Calculated properties

When diantimony triselenide [Fdd2] is calculated with hybrid DFT (HSE06) (remark: doubtful: two programs disagree under PBEsol), the lattice constant c is 7.577 Å.

Experimentally, unstrained GaTe (monoclinic, C2/m) has a density of 5.44 g/cm³. We ran r2SCAN+D3(BJ) on gallium monotelluride [R3̄m] (-1.5% [112̄0] uniaxial strain) and found that its lattice constant c is 25.37 Å, its density is 5.427 g/cm³, its mean distance to the nearest neighbour is 2.535 Å, its shortest distance from Te to its first shell of neighbours is 2.656 Å, its longest distance from Te to its first shell of neighbours is 2.668 Å and its mean transverse strain is 0.315 %.